Calculated properties

## the (110) surface of rock salt (Fm-3m) MgO, with water at a chemical potential of -1.0 eV from a free molecule's energy at 0 K, lowest termination found
r2SCAN+rVV10 results
remark: this method missed its lab check
surface energy: 0.94 J/m²